Calculated properties

| Crystal | Space group | Theory | Remark | YCd4SbO4–YCd4SbS4 mixing energy (P4/mmm endmembers as reference) [meV per atom] |
|---|---|---|---|---|
| YCd4SbS2O2 | P4/mmm | DFT (PBEsol) | doubtful: it includes the strain energy of another functional's geometry | 127.1 |